formula & space group & case & theory & result \\
\hline
BaNi2P2 & I4/mmm & +3.6% biaxial strain in the (001) plane, other dimensions held & PBEsol+SOC & DOS within ~0.2 eV of EF 0.715 states/eV per atom \\
ordered Cd₀.₅Hg₀.₅O & P4/mmm, no. 123 & - & DFT (LDA) & DOS within ~0.4 eV of EF 0.180 states/eV per atom; highest zone-center phonon frequency of the computed cell 391.4 cm⁻¹; energy of mixing ΔE_mix (reference states: CdO and HgO, both in space group Fm-3m) 0.535 meV/atom \\
ScCdGa & P-6m2 & - & DFT-HSE06 & heat of formation -0.42 eV per atom \\
intermetallic MnCoNiMg & F-43m, no. 216 & - & LDA+SOC & DOS within ~0.2 eV of EF 0.608 states/eV per atom; maximum local spin moment 2.829 Bohr magnetons; maximum magnitude of the site-projected orbital moment 0.026 Bohr magnetons \\